DFT results

| formula | symmetry | theory | volume [Å³ per atom] |
|---|---|---|---|
| trigonal Ga2PAs | P3m1 | GFN1-xTB (tight binding) | 23.2 |